Computed values

## diamond cubic Si [Fd$\bar{3}$m], pair made of substitutional Ge and substitutional Au, charge q = +1, electron spin 1, symmetry ≈ Cs
DD-PBE0 on HSE06 geometries results
remark: the ground state is unsure
total spin population on the Au atoms: 0.32 electrons
total spin population on the Ge atoms: 0.04 electrons
total spin population on the Si atoms: 1.64 electrons